Calculated properties

When the iron interstitial in monoclinic hafnium oxide (charge +3, spin 3/2, about Ci symmetry, nucleus: O with 1 Fe at 1.81 Å and 3 Hf at 2.19 to 2.29 Å, 1.81 Å from the atom with the most spin, mean of 2 alike) is calculated with PBEsol on HSE06 geometries, the ¹⁷O A_iso is -1.79 MHz, the anisotropic ¹⁷O hyperfine coupling constant b (A∥ = a + 2b) is 3.61 MHz, the ¹⁷O quadrupole coupling constant is -2.87 MHz and the Voronoi spin population of the atom is 0.117 electrons.

We ran PBEsol on HSE06 geometries on Ge on Al's site next to interstitial H in α-Al2O3 in R-3c (charge +1, spin 1/2, about C1 symmetry, nucleus: O with 3 Al at 1.84 to 1.96 Å and 1 Ge at 1.94 Å, 1.94 Å from the atom with the most spin) (remark: this charge is never the stable one) and found that its ¹⁷O A_iso is -133 MHz, its anisotropic ¹⁷O hyperfine coupling constant b (A∥ = a + 2b) is -19.6 MHz, its ¹⁷O quadrupole coupling constant is 2.82 MHz and its Voronoi spin population of the atom is 0.124 electrons.

We ran hybrid DFT (HSE06) on a chromium dopant on a silicon site in alpha-quartz silica in P3₂21 (charge +1, spin 1/2, about C2 symmetry, nucleus: O with 1 Si at 1.67 Å and 1 Cr at 1.68 Å, 1.68 Å from the atom with the most spin, mean of 2 alike) and found that its ¹⁷O A_iso is 0.36 MHz, its anisotropic ¹⁷O hyperfine coupling constant b (A∥ = a + 2b) is -11.3 MHz, its ¹⁷O quadrupole coupling constant is -4.34 MHz, its η_Q is 0.72, its Voronoi spin population of the atom is 0.020 electrons and its p-projected spin magnetization within the atom's PAW sphere is 0.009 electrons.

We ran DD-PBE0 on HSE06 geometries on Fe on Ti's site in anatase TiO2 in I41/amd (charge +2, spin 2, about Cs symmetry, nucleus: O with 1 Fe at 1.78 Å and 2 Ti at 2.03 to 2.06 Å, 1.78 Å from the atom with the most spin) (remark: a lower, rearranged state exists) and found that its ¹⁷O A_iso is -2.04 MHz, its anisotropic ¹⁷O hyperfine coupling constant b (A∥ = a + 2b) is 5.54 MHz, its ¹⁷O quadrupole coupling constant is -6.50 MHz and its Voronoi spin population of the atom is 0.080 electrons.